silicon-I, Cd<sub>Si</sub>, energetically preferred configuration in each charge state / DFT-HSE06 (remark: the spin is unsure; a charge isn't stable at this strain) / change in formation energy at -2% biaxial strain in the (001) plane in the most favourable orientation (charge +1, Fermi level at the valence band top): 240 meV / change in formation energy at +2% biaxial strain in the (001) plane in the most favourable orientation (charge +1, Fermi level at the valence band top): -41 meV
zinc-blende SiGe [F-43m], vacancy of Ge next to interstitial F, an ordered alloy, in its lowest form at each charge / DFT-HSE06 (remark: it may have changed its form; a charge isn't stable at this strain; not checked against measurements) / change in formation energy at -2% biaxial strain in the (001) plane in the most favourable orientation (charge -2, Fermi level at the valence band top): -391 meV / change in formation energy at +2% biaxial strain in the (001) plane in the most favourable orientation (charge -2, Fermi level at the valence band top): -388 meV